First-principles data

Crystal  Space group  System  Theory  Remark  ΔE_f [eV/atom]
CsYCdI6  P312  -  DFT-LDA  -  -1.51
Ag8Al  I4/mmm  -  r2SCAN+SOC  -  -0.02
ScInO2  P63/mmc  -  DFT (PBEsol)  -  -2.40
CaHfPt2  P4/mmm  -  DFT (PBEsol)  -  -0.98
ZrZnSb2  Amm2  -  PET-OMat-S (machine-learned potential)  -  -0.36
CuHg2GaTe3S  P1  -  r2SCAN meta-GGA  -  -0.30
FeZn3Te4  P-42m  -  DFT (PBEsol)  -  -0.19
Y5ScSe3S3  Cm  -  DFT-LDA  doubtful: it includes the strain energy of another functional's geometry  -2.09
YMgB4  P6/mmm  1 + 1 superlattice  PET-OMAD-S (machine-learned potential)  -  -0.35
ordered Ni3Sb0.5As0.5  Cmmm  -  PET-OMat-S (machine-learned potential)  -  -0.11
K2ZrRuO6  Fm-3m  -  HSE06 hybrid DFT  doubtful: it includes the strain energy of another functional's geometry  -1.80
TiGeN2O  Cc  -  DFT-LDA  -  -1.47
ordered K2Sn0.5Ge0.5SeTe  Pm  -  DFT-LDA  -  -0.80
Sn2Hg3Se2Te3  R3m  -  r2SCAN+rVV10  -  -0.20
TiPtAu  I4mm  -  DFT (PBEsol)  -  -0.74
Ti5Au  Cmmm  -  r2SCAN+SOC  -  -0.19